Fe2PtSe9 (P21)
functional: DFT-r2SCAN
magnetic moment per atom: 0.00 μB/atom

CuBS2 (No. 29)
functional: DFT-r2SCAN
magnetic moment per atom: 0.00 μB/atom

V2MgB6 (No. 166)
functional: DFT-r2SCAN
magnetic moment per atom: 0.00 μB/atom

ZrSc5N4 (No. 12)
functional: DFT-r2SCAN
magnetic moment per atom: 0.00 μB/atom

ordered Mg0.5Hg0.5O (No. 166)
functional: r2SCAN+rVV10
magnetic moment per atom: 0.00 μB/atom

Al2B2O (No. 166)
functional: DFT-PBEsol
magnetic moment per atom: 0.00 μB/atom

NbAu2CuTeSe3 (No. 8)
functional: DFT-r2SCAN
magnetic moment per atom: 0.00 μB/atom

CdPo (No. 216)
functional: r2SCAN+rVV10
magnetic moment per atom: 0.00 μB/atom

PtZn3 (Pm-3m)
functional: DFT-r2SCAN
magnetic moment per atom: 0.00 μB/atom

Zr4O5N2 (No. 42)
functional: DFT-r2SCAN
magnetic moment per atom: 0.00 μB/atom

ScMg8N2 (P-3m1)
functional: DFT-r2SCAN
magnetic moment per atom: 0.00 μB/atom

Be2PF (No. 166)
functional: r2SCAN+rVV10
magnetic moment per atom: 0.00 μB/atom

AlBe6CuSe8 (No. 216)
functional: DFT-HSE06
magnetic moment per atom: 0.00 μB/atom

IrInNa2S4 (No. 91)
functional: DFT-r2SCAN
magnetic moment per atom: 0.00 μB/atom

Zn3Y2Pr2Ca (No. 123)
functional: DFT-r2SCAN
remark: 4f moments left out; the magnetic order is undecided
magnetic moment per atom: 0.07 μB/atom

NbO5As (No. 19)
functional: DFT-r2SCAN
magnetic moment per atom: 0.00 μB/atom

SbPO4 (No. 11)
functional: r2SCAN+rVV10
magnetic moment per atom: 0.00 μB/atom

V5P3N (No. 193)
functional: DFT-r2SCAN
magnetic moment per atom: 0.00 μB/atom

Sc5O4N (No. 87)
functional: DFT-r2SCAN
magnetic moment per atom: 0.00 μB/atom

HgS2 (Pa-3)
functional: DFT-r2SCAN
magnetic moment per atom: 0.00 μB/atom

InZnCdOF5 (No. 29)
functional: r2SCAN+rVV10
magnetic moment per atom: 0.00 μB/atom

SrNbO3 (Pnma)
functional: DFT-r2SCAN
magnetic moment per atom: 0.00 μB/atom

Rh2Bi2O7 (No. 227)
functional: DFT-r2SCAN
remark: the magnetic order is undecided
magnetic moment per atom: 0.03 μB/atom

PdBaS (No. 198)
functional: DFT-PBEsol
magnetic moment per atom: 0.00 μB/atom